DFT results

harmonic transition-state theory on optB88-vdW//rev-vdW-DF2 run on elementary step CH₂CO* + * → CH₂C* + O* on Ir(211) (remark: the same calculation in rev-vdW-DF2 missed its lab check on barriers) finished: log10(k1/s⁻¹), forward step, T = 200 °C = 4.8, log10(k1/s⁻¹), forward step, T = 300 °C = 5.9, log10(k1/s⁻¹), forward step, T = 400 °C = 6.7, log10 of the reverse rate coefficient in s⁻¹ per surface site at 300 °C, for unit coverages of the reacting species = 3.0, common logarithm of the reaction probability per molecule striking the surface from the gas at 300 °C = 0.0
ωB97X-D3(BJ) run on gaseous Ru(C6H6)(cod), name: (benzene)(1,5-cyclooctadiene)ruthenium finished: distance from the Ru centre to the nearest ligand C atom = 2.115 Å, longest center-to-ligand Ru–C distance = 2.250 Å, C6H6-Ru-cod angle = 180 degrees
LAK on r2SCAN geometries run on low-density a-InGaZnO₄ model with ρ = 5.53 g·cm⁻³, O atom (bonded to 2 Ga at 1.76 to 1.79 Å), pristine structure from quench run 5 (remark: such values missed their lab check; a learned potential made the glass) finished: ¹⁷O quadrupolar coupling constant C_Q = -6.12 MHz
HSE06 (partly with r2SCAN force constants) + T-matrix and Boltzmann transport run on zinc-blende BN, iron replacing boron (FeB), q = +1, defect density 1×10²⁰ cm⁻³, without phonon-carrier scattering (remark: the same calculation in r2SCAN missed its lab check on dopants that give free carriers; the defect's scattering is probably a little low; from a small supercell, whose images affect the defect strongly) finished: lattice thermal conductivity κL at 200 K = 631 W/mK, lattice thermal conductivity κL at 400 K = 343 W/mK, lattice thermal conductivity κL at 600 K = 289 W/mK
transition-state theory on rev-vdW-DF2//r2SCAN+rVV10 run on otherwise hydrogen-terminated Si(001) 2x1 surface with rebonded SB-type steps, reaction CH3* + H* → CH4(g) (recombinative desorption) at two neighbouring rebonded atoms at a step's foot (Si-CH3 and Si-H), 4.73 nm² surface cell (remark: r2SCAN+rVV10 missed its lab check on barriers; a state with two lone dangling bonds may have a lower, spin-polarized form) finished: decadic logarithm of the kinetic constant for passing over the barrier, k in s⁻¹, at 400 °C = -7.6, decadic logarithm of the kinetic constant for passing over the barrier, k in s⁻¹, at 600 °C = -2.8, decadic logarithm of the kinetic constant for passing over the barrier, k in s⁻¹, at 800 °C = 0.2, decadic logarithm of the kinetic constant for passing over the barrier, k in s⁻¹, at 1000 °C = 2.3
ωB97M-V/SMD//B3LYP-D4 with no outer waters and a literature proton hydration energy run on the aqueous equilibrium [In(C6H6O7)(H2O)4]⁺ ⇌ [In(C6H5O7)(H2O)3] + H2O + H⁺, ligand, in any protonation state: citrate (remark: this method missed its lab check; the method's mean absolute error on like measurements is 4.1 log units) finished: pK_a at 25 °C = -3.6, standard Gibbs free energy of reaction at 25 °C = -20.4 kJ/mol
B2GP-PLYP-D3(BJ)//ωB97X-D3(BJ) run on the gas-phase dissociative electron attachment e⁻ + Al(nPr)Cl2 → Al(nPr)Cl + Cl⁻ (remark: not checked against measurements) finished: thermodynamic threshold energy at 0 K = 1.51 eV
scalar-relativistic LDA run on pair of neutral As and Ru atoms in vacuum, collision treated classically, repulsive wall only, lowest state found, as a function of relative translational energy (remark: not checked against measurements) finished: transport cross-section σtr at E = 100 eV = 4.31 Å², transport cross-section σtr at E = 300 eV = 2.80 Å², transport cross-section σtr at E = 1000 eV = 1.52 Å², transport cross-section σtr at E = 3000 eV = 0.814 Å²